{"formula": "CoNi4", "sg": "R-3m", "xc": "PBEsol+DMFT", "max. long-lived d moment (PM state) [μ_B]": 0.988, "maximum instantaneous local moment of a d shell [μ_B]": 1.673, "effective mass enhancement": 2.312}
{"formula": "FeSi2", "sg": "Cmce", "xc": "PBEsol+DMFT", "max. long-lived d moment (PM state) [μ_B]": 0.044, "maximum instantaneous local moment of a d shell [μ_B]": 1.553}
{"formula": "Y2VRh3", "sg": "R-3m", "xc": "PBEsol+DMFT", "max. long-lived d moment (PM state) [μ_B]": 0.401, "maximum instantaneous local moment of a d shell [μ_B]": 1.941, "effective mass enhancement": 1.254}
{"formula": "W3VS4Se4", "sg": "P3m1", "case": "neutral Se vacancy (site 3 of 4), 36-atom cell", "xc": "PBEsol+DMFT", "max. long-lived d moment (PM state) [μ_B]": 0.530, "maximum instantaneous local moment of a d shell [μ_B]": 1.846}
{"formula": "Mn3Cr5Fe3Si5", "sg": "R3m", "xc": "PBEsol+DMFT", "max. long-lived d moment (PM state) [μ_B]": 2.463, "maximum instantaneous local moment of a d shell [μ_B]": 2.889}
{"formula": "Zr2Ni2P3", "sg": "P-1", "case": "Al replacing Ni (AlNi) (site 1 of 2), 1/8 substitution", "xc": "PBEsol+DMFT", "max. long-lived d moment (PM state) [μ_B]": 0.049, "maximum instantaneous local moment of a d shell [μ_B]": 0.996}
{"formula": "CrIr3", "sg": "Pm-3m", "case": "Au replacing Ir (AuIr), 1/24 substitution", "xc": "PBEsol+DMFT", "max. long-lived d moment (PM state) [μ_B]": 1.466, "maximum instantaneous local moment of a d shell [μ_B]": 2.473}
{"formula": "Ru3PtAl4", "sg": "R-3m", "case": "neutral Al on the Ru site (AlRu) (8-fold site), 32 atoms per supercell", "xc": "PBEsol+DMFT", "max. long-lived d moment (PM state) [μ_B]": 0.050, "maximum instantaneous local moment of a d shell [μ_B]": 1.361}
{"formula": "LaCoBN", "sg": "P4/nmm", "xc": "PBEsol+DMFT", "max. long-lived d moment (PM state) [μ_B]": 0.110, "maximum instantaneous local moment of a d shell [μ_B]": 1.407, "effective mass enhancement": 1.222}
{"formula": "BaLaCuO4", "sg": "I4mm", "xc": "PBEsol+DMFT", "max. long-lived d moment (PM state) [μ_B]": 0.180, "maximum instantaneous local moment of a d shell [μ_B]": 0.930}
{"formula": "Zr6FeSn2", "sg": "P-62m", "xc": "PBEsol+DMFT", "max. long-lived d moment (PM state) [μ_B]": 0.278, "maximum instantaneous local moment of a d shell [μ_B]": 1.788, "effective mass enhancement": 1.064}
{"formula": "Ti2NbP", "sg": "Cmcm", "xc": "PBEsol+DMFT", "max. long-lived d moment (PM state) [μ_B]": 0.132, "maximum instantaneous local moment of a d shell [μ_B]": 1.731, "effective mass enhancement": 1.162}
{"formula": "Co2Pt2Ni3", "sg": "C2/m", "case": "(100) surface, d_slab = 8.0 Å", "xc": "PBEsol+DMFT", "max. long-lived d moment (PM state) [μ_B]": 1.758, "maximum instantaneous local moment of a d shell [μ_B]": 1.939}
{"formula": "TaMoC2", "sg": "P-3m1", "xc": "PBEsol+DMFT", "max. long-lived d moment (PM state) [μ_B]": 0.174, "maximum instantaneous local moment of a d shell [μ_B]": 1.741}
{"formula": "LaCu2O4", "sg": "I4_1/a", "case": "neutral vacant Cu site (VCu), 28 atoms per supercell", "xc": "PBEsol+DMFT", "max. long-lived d moment (PM state) [μ_B]": 0.564, "maximum instantaneous local moment of a d shell [μ_B]": 0.870}
{"formula": "Heusler Rh2NiSn", "case": "Co replacing Rh (CoRh), 1/16 substitution", "xc": "PBEsol+DMFT", "max. long-lived d moment (PM state) [μ_B]": 0.948, "maximum instantaneous local moment of a d shell [μ_B]": 1.577}
{"formula": "ZrHf4Co", "sg": "P4/mmm", "xc": "PBEsol+DMFT", "max. long-lived d moment (PM state) [μ_B]": 0.383, "maximum instantaneous local moment of a d shell [μ_B]": 1.459, "effective mass enhancement": 1.181}
{"formula": "MnBiS2", "sg": "C2/m", "xc": "PBEsol+DMFT", "max. long-lived d moment (PM state) [μ_B]": 2.581, "maximum instantaneous local moment of a d shell [μ_B]": 2.948}
{"formula": "Rh3CoAl4", "sg": "P4/mmm", "xc": "PBEsol+DMFT", "max. long-lived d moment (PM state) [μ_B]": 0.271, "maximum instantaneous local moment of a d shell [μ_B]": 1.361}
{"formula": "TaFeGe", "sg": "Pnma", "case": "(010) surface, d_slab = 7.6 Å", "xc": "PBEsol+DMFT", "max. long-lived d moment (PM state) [μ_B]": 1.781, "maximum instantaneous local moment of a d shell [μ_B]": 2.309}
{"formula": "Heusler MnCo2Si", "sg": "Fm-3m", "case": "Pd replacing Si (PdSi), 1/8 substitution", "xc": "PBEsol+DMFT", "max. long-lived d moment (PM state) [μ_B]": 3.367, "maximum instantaneous local moment of a d shell [μ_B]": 3.557}
{"formula": "Pd2OCl2", "sg": "I41/amd", "xc": "PBEsol+DMFT", "max. long-lived d moment (PM state) [μ_B]": 0.000, "maximum instantaneous local moment of a d shell [μ_B]": 0.826}
{"formula": "K2NiF4-type Ca2SiO4", "sg": "I4/mmm", "case": "Pd replacing Ca (PdCa), 10% Pd substitution", "xc": "PBEsol+DMFT", "max. long-lived d moment (PM state) [μ_B]": 1.719, "maximum instantaneous local moment of a d shell [μ_B]": 1.786}
{"formula": "CoPt2Cu", "sg": "P4/mmm", "xc": "PBEsol+DMFT", "max. long-lived d moment (PM state) [μ_B]": 1.493, "maximum instantaneous local moment of a d shell [μ_B]": 1.865, "effective mass enhancement": 2.715}
{"formula": "Fe8Ir", "sg": "I4/mmm", "case": "(100) surface, 8.5 Å film", "xc": "PBEsol+DMFT", "max. long-lived d moment (PM state) [μ_B]": 2.752, "maximum instantaneous local moment of a d shell [μ_B]": 2.914}
{"formula": "BaRuP", "sg": "P4/nmm", "case": "(101) surface, d_slab = 7.4 Å", "xc": "PBEsol+DMFT", "max. long-lived d moment (PM state) [μ_B]": 0.107, "maximum instantaneous local moment of a d shell [μ_B]": 1.431, "effective mass enhancement": 1.075}
{"formula": "A15 Nb3Te", "case": "Li replacing Nb (LiNb), 16.7% Li substitution", "xc": "PBEsol+DMFT", "max. long-lived d moment (PM state) [μ_B]": 0.109, "maximum instantaneous local moment of a d shell [μ_B]": 1.796}
{"formula": "Sc6Mn3Al2GaC3", "sg": "C2/m", "xc": "PBEsol+DMFT", "max. long-lived d moment (PM state) [μ_B]": 0.546, "maximum instantaneous local moment of a d shell [μ_B]": 2.060, "effective mass enhancement": 1.391}
{"formula": "MoSSe", "sg": "Pmma", "case": "neutral vacant Se site (VSe), 24 atoms per supercell", "xc": "PBEsol+DMFT", "max. long-lived d moment (PM state) [μ_B]": 0.083, "maximum instantaneous local moment of a d shell [μ_B]": 1.777}
{"formula": "Fe3Al4", "sg": "C2/m", "xc": "PBEsol+DMFT", "max. long-lived d moment (PM state) [μ_B]": 1.470, "maximum instantaneous local moment of a d shell [μ_B]": 2.106}
{"formula": "bcc Fe", "case": "(110) surface, d_slab = 9.9 Å", "xc": "PBEsol+DMFT", "max. long-lived d moment (PM state) [μ_B]": 2.159, "maximum instantaneous local moment of a d shell [μ_B]": 2.562}
{"formula": "Ta12Cr", "sg": "R-3m", "xc": "PBEsol+DMFT", "max. long-lived d moment (PM state) [μ_B]": 0.230, "maximum instantaneous local moment of a d shell [μ_B]": 1.935, "effective mass enhancement": 1.033}